When tetragonal Hf₄AgPd₃Cu₄ [#107] is calculated with optB86b-vdW (remark: doubtful: it includes the strain energy of another functional's geometry), the formation energy per atom is -0.43 eV per atom. When orthorhombic FeCoPI [#25] is calculated with rev-vdW-DF2, the formation energy per atom is -0.11 eV per atom. We ran DFT (LDA) on triclinic V₉Te₅Se₃ [#1] (remark: doubtful: it includes the strain energy of another functional's geometry) and found that its formation energy per atom is -0.43 eV per atom. We ran r2SCAN+SOC on monoclinic Hf₃CuGa₃ [#12] (remark: doubtful: it includes the strain energy of another functional's geometry) and found that its formation energy per atom is -0.52 eV per atom. We ran hybrid DFT (HSE06) on tetragonal TiMo₂Ga₂ [#127] (remark: doubtful: it includes the strain energy of another functional's geometry) and found that its formation energy per atom is -0.28 eV per atom. When monoclinic PtTaNbTe₆ [#8] is calculated with BEEF-vdW, the formation energy per atom is -0.34 eV per atom. When rhombohedral Li₂BaMg₂Si₂ [#166] is calculated with hybrid DFT (HSE06) (remark: doubtful: it includes the strain energy of another functional's geometry), the formation energy per atom is -0.36 eV per atom. We ran SevenNet-l3i5 (machine-learned potential) on a two-dimensional (2D) nanosheet of monoclinic Zr₂TiPdTe₈ [#6] (1-layer-thick film) (remark: doubtful: it includes the strain energy of another functional's geometry) and found that its formation energy per atom is -0.68 eV per atom. We ran N12 on NbMo2Se4Te2 [Cm] (remark: doubtful: it includes the strain energy of another functional's geometry) and found that its formation energy per atom is -0.62 eV per atom. When monoclinic Ni₂CuAg₅Al₂ [#6] is calculated with DFT (r2SCAN), the formation energy per atom is 0.14 eV per atom. We ran hybrid DFT (HSE06) on trigonal HfSi₂C₃ [#156] and found that its formation energy per atom is -0.16 eV per atom. We ran r2SCAN+rVV10 on tetragonal TaW₄Ir₅ [#123] and found that its formation energy per atom is -0.36 eV per atom.